cubic Cu<sub>6</sub>IrO<sub>8</sub>Cl [#225] by r2SCAN+U => highest spin moment in any atom-centred sphere 0.65 μ_B, energy of the lowest competing magnetic order relative to the lowest altermagnetic order -0.7 meV per magnetic atom
triclinic CsSnSeS<sub>2</sub> [#2] by r2SCAN+rVV10 => mean net atomic charge of Cs from Bader analysis 0.82 e, mean net atomic charge of Sn from Bader analysis 1.57 e, mean net atomic charge of Se from Bader analysis -0.45 e, mean net atomic charge of S from Bader analysis -0.97 e